First-principles data

amorphous Y2Si2O7, reaction Y-O + H2O → Y-OH + H-O of one molecule with one Y-O bond, at one 2.32 Å bond picked for a low transition state, with the attacked Y bonded to 8 O, and the leaving O to 1 Si and 2 Y at angles of 100° and 163° to the bond, with the molecule beside it, before it reacts / r2SCAN+rVV10 (remark: a learned potential made the glass; other bonds change too) / separation between the Y under attack and the departing O 2.31 angstrom / Y(attacked)–O(molecule) distance 2.43 angstrom / distance between the attacking molecule's oxygen and the transferring hydrogen 0.98 angstrom / d(O_leaving–H_transferred) 4.34 angstrom